Computed values

Within r2SCAN+rVV10, the tetragonal Ta4N5(100)/α-GaGeTe(0001) interface (remark: this method failed a lab check: work of separation) is found to have a work of separation per unit area of 0.93 J m-2.

Within r2SCAN+rVV10, Ag(111) on a MnP-type IrSi(011) substrate is found to have an interface separation energy of 2.29 J m-2, a work of adhesion W_ad (at most 2γ_metal) of 2.29 J m-2, a wetting angle of 32 ° and an interface spacing of 1.95 Å.

Within r2SCAN+rVV10, the orthorhombic La4O4Se3(110)/cubic AgSbF6(110) interface is found to have a work of separation per unit area of 1.11 J m-2, a shortest interfacial contact distance of 1.88 Å and an interfacial dipole of -0.73 eV.

Im-3m Ir3Ge7(110) on P-62m Pd2Si(11-21) was studied in r2SCAN+rVV10, where its work of separation per unit area equals 2.39 J m-2, its shortest interfacial contact distance equals 2.35 Å and its contact potential difference (CPD) equals -0.29 eV.

Within r2SCAN+rVV10, Pnnm Zr2Se(110) on Pnma Co2Si(100) is found to have a work of separation per unit area of 4.76 J m-2, a shortest interfacial contact distance of 2.35 Å and a contact potential difference (CPD) of -0.61 eV.

CuPd(110) on a Ti-terminated tetragonal perovskite-type PbTiO3(100) substrate was studied in r2SCAN+rVV10 (remark: this method failed a lab check: a work of adhesion's change between two substrates), where its interface separation energy equals 1.45 J m-2, its work of adhesion W_ad (at most 2γ_metal) equals 1.45 J m-2 and its wetting angle equals 105 °.

the hexagonal VP(10-10)/hexagonal NbSe2(0001) interface was studied in r2SCAN+rVV10, where its work of separation per unit area equals 0.59 J m-2, its shortest interfacial contact distance equals 2.58 Å and its contact potential difference (CPD) equals -0.86 eV.

the anti-bixbyite Mg3P2(110)/cubic BaSe(100) interface was studied in r2SCAN+rVV10, where its work of separation per unit area equals 0.59 J m-2, its shortest interfacial contact distance equals 2.58 Å and its interfacial dipole equals 1.22 eV.

Fd-3m La2Hf2O7(110) on P-3m1 BaMg2P2(0001) was studied in r2SCAN+rVV10, where its work of separation per unit area equals 0.87 J m-2, its shortest interfacial contact distance equals 1.98 Å and its interfacial dipole equals -0.76 eV.

the orthorhombic BeSiN2(010)/cubic Mg2Ge(111) interface was studied in r2SCAN+rVV10, where its work of separation per unit area equals 1.02 J m-2, its shortest interfacial contact distance equals 2.04 Å and its interfacial dipole equals 1.48 eV.

Within r2SCAN+rVV10, the cubic IrP3(100)/orthorhombic SrHfO3(101) interface is found to have a work of separation per unit area of 1.25 J m-2, a shortest interfacial contact distance of 1.61 Å and an interfacial dipole of 1.39 eV.

the hexagonal ZnO(10-10)/monoclinic TaON(100) interface was studied in r2SCAN+rVV10, where its work of separation per unit area equals 1.03 J m-2, its shortest interfacial contact distance equals 1.89 Å and its interfacial dipole equals -0.45 eV.

Within r2SCAN+rVV10, the tetragonal Zr3GeO8(101)/cubic ScPdSb(110) interface is found to have a work of separation per unit area of 1.52 J m-2 and a shortest interfacial contact distance of 2.04 Å.

the tetragonal Ti5Se4(100)/cubic GaSb(110) interface was studied in r2SCAN+rVV10 (remark: this method failed a lab check: work of separation), where its work of separation per unit area equals 0.47 J m-2.

Fddd TiGe2(111) on P4/nmm LaSF(001) was studied in r2SCAN+rVV10 (remark: this method failed a lab check: work of separation), where its work of separation per unit area equals 0.51 J m-2.

Within r2SCAN+rVV10, the 1T'-MoTe2(001)/trigonal HfS2(0001) interface (remark: this method failed a lab check: work of separation) is found to have a work of separation per unit area of 0.32 J m-2.